Calculated properties

r2SCAN predicts that the B-N pair (interstitial B and interstitial N) in Cu (Fm-3m) (108-site supercell, 4.35 Å apart, sharing no host neighbours, B beside 6 Cu, N beside 6 Cu) has a change in the relaxation volume on pairing of -0.2 Å³, a largest displacement of a host atom of 0.18 Å, a Bader charge of B of -0.24 e, a shortest B-Cu distance of 1.94 Å, a Bader charge of N of -1.20 e and a shortest N-Cu distance of 1.92 Å.